{"formula": "Y2GeS", "sg": "#141", "xc": "DFT (r2SCAN)", "mean atoms-in-molecules (AIM) basin volume for Y [Å³]": 15.8, "mean atoms-in-molecules (AIM) basin volume for Ge [Å³]": 33.9, "mean atoms-in-molecules (AIM) basin volume for S [Å³]": 28.6}
{"formula": "Mg2B2O6H2", "sg": "#14", "xc": "DFT (r2SCAN)", "mean atoms-in-molecules (AIM) basin volume for Mg [Å³]": 4.7, "mean atoms-in-molecules (AIM) basin volume for H [Å³]": 1.6, "mean atoms-in-molecules (AIM) basin volume for B [Å³]": 1.5, "mean atoms-in-molecules (AIM) basin volume for O [Å³]": 14.3}
{"formula": "CaAgAs", "sg": "Pnma", "xc": "DFT (r2SCAN)", "mean atoms-in-molecules (AIM) basin volume for Ca [Å³]": 13.9, "mean atoms-in-molecules (AIM) basin volume for Ag [Å³]": 21.4, "mean atoms-in-molecules (AIM) basin volume for As [Å³]": 29.0}
{"formula": "Na3MoO7I", "sg": "#2", "xc": "DFT (r2SCAN)", "mean atoms-in-molecules (AIM) basin volume for Na [Å³]": 8.7, "mean atoms-in-molecules (AIM) basin volume for Mo [Å³]": 11.5, "mean atoms-in-molecules (AIM) basin volume for I [Å³]": 17.2, "mean atoms-in-molecules (AIM) basin volume for O [Å³]": 18.2}